Q: What does HSE06 give for a two-dimensional crystal of Pb₃Br₄Cl₂?
A: The theoretical band gap is 3.75 eV.

Task: estimate the LDA result for a two-dimensional crystal of WSSe (P3̄m1) (4L).
Answer: electron affinity 4.65 eV

Q: What does optB86b-vdW give for a two-dimensional crystal of MoReS₄ (Cm) (1L) (remark: doubtful: it includes the strain energy of another functional's geometry)?
A: The formation energy is -0.67 eV per atom.

Task: estimate the PBEsol result for Ge₂BiSb₃Se₈ (Cm).
Answer: density 5.985 g/cm³, mean distance to the nearest neighbour 2.625 Å, lattice constant a 12.59 Å, lattice constant b 5.680 Å, lattice constant c 11.47 Å and β of the conventional cell 114.0 °

Task: estimate the r2SCAN+D3(BJ) result for a (0001)-oriented surface of gallium phosphide (R3̄m) (6.3 Å thick film).
Answer: electron affinity 2.91 eV
Experiment gives GaP (zincblende, F-43m) an electron affinity of 3.65 eV (300 K).

Task: estimate the MACE-MPA-0 (machine-learned potential) result for a (0 0 1)-oriented surface of lutetium niobate (P2/c) (10.4 Å thick film).
Answer: surface energy 0.91 J/m²

Task: estimate the PET-OMat-S (machine-learned potential) result for CdHgZnS₃ (P3m1).
Answer: shear modulus (Hill average) 20.65 GPa, Young's modulus (Hill average) 55.06 GPa, elastic constant C11 80.14 GPa, elastic constant C12 42.24 GPa, elastic constant C13 37.17 GPa and elastic constant C33 104.0 GPa

Task: estimate the PBEsol result for the (110) surface of HfNiSi (F-43m) (10.1 Å film).
Answer: work function 4.08 eV

Task: estimate the SevenNet-l3i5 (machine-learned potential) result for a (1 0 0)-oriented surface of MgZn₂O₃ (C2/m) (13.4 Å thick film).
Answer: surface energy 1.57 J/m²

Task: estimate the PET-MAD-S 1.6 (machine-learned potential) result for the (11-20) surface of ZnSiN2 (R3m) (7.7 Å film).
Answer: surface energy 1.25 J/m²

Task: estimate the LDA result for a two-dimensional crystal of FeGaCl₆ (R3) (1L) (remark: doubtful: the cells may be in different spin or electronic states, so their differences needn't come from the stated change).
Answer: magnetic moment 0.62 μB per atom

Task: estimate the optB86b-vdW result for a two-dimensional crystal of SnBiInTe₄ (R3m) (1L).
Answer: theoretical smallest direct gap 0.652 eV